Calculated properties

formula; symmetry; theory; result
Ca2Mn2Ge2N; C2/m; r²SCAN; "number of 2p electrons per nitrogen atom in filled states 4.6; centroid of the occupied N 2p PDOS (EF = 0) -3.52 eV"
Ir2CuZn; C2/m; r²SCAN; "number of 5d electrons per iridium atom in filled states 8.1; centroid of the occupied Ir 5d PDOS (EF = 0) -3.04 eV; number of 3d electrons per copper atom in filled states 9.7; centroid of the occupied Cu 3d PDOS (EF = 0) -2.85 eV; number of 3d electrons per zinc atom in filled states 10; centroid of the occupied Zn 3d PDOS (EF = 0) -7.39 eV"
Sr2Pd2Ag3; C2/m; r²SCAN; "number of 4d electrons per palladium atom in filled states 9.6; centroid of the occupied Pd 4d PDOS (EF = 0) -2.59 eV; number of 4d electrons per silver atom in filled states 9.9; centroid of the occupied Ag 4d PDOS (EF = 0) -4.79 eV"
Gd4ZrO4Se4; C2/m; r²SCAN; "number of 2p electrons per oxygen atom in filled states 4.8; band center ε_2p − E_VBM of occupied O states -3.63 eV; number of 4p electrons per selenium atom in filled states 4.7; band center ε_4p − E_VBM of occupied Se states -1.62 eV"
LaNiPdGe2; I-4m2; r²SCAN; "number of 5d electrons per lanthanum atom in filled states 2.1; centroid of the occupied La 5d PDOS (EF = 0) -2.53 eV; number of 4f electrons per lanthanum atom in filled states 0.2; centroid of the occupied La 4f PDOS (EF = 0) -2.03 eV; number of 3d electrons per nickel atom in filled states 8.9; centroid of the occupied Ni 3d PDOS (EF = 0) -1.65 eV"
Cr4P3; Cmcm; r²SCAN; "number of 3d electrons per chromium atom in filled states 5.1; centroid of the occupied Cr 3d PDOS (EF = 0) -2.41 eV; number of 3p electrons per phosphorus atom in filled states 3.8; centroid of the occupied P 3p PDOS (EF = 0) -4.30 eV"
La2Ir4AlSi3; P-4m2; r²SCAN; "number of 5d electrons per lanthanum atom in filled states 2.2; centroid of the occupied La 5d PDOS (EF = 0) -3.04 eV; number of 4f electrons per lanthanum atom in filled states 0.2; centroid of the occupied La 4f PDOS (EF = 0) -2.23 eV; number of 5d electrons per iridium atom in filled states 8.1; centroid of the occupied Ir 5d PDOS (EF = 0) -3.24 eV"
Y8Ag2In; C2/m; r²SCAN; "number of 4d electrons per yttrium atom in filled states 2.0; centroid of the occupied Y 4d PDOS (EF = 0) -1.19 eV; number of 4d electrons per silver atom in filled states 9.7; centroid of the occupied Ag 4d PDOS (EF = 0) -5.29 eV; number of 5s electrons per indium atom in filled states 1.2; centroid of the occupied In 5s PDOS (EF = 0) -5.85 eV"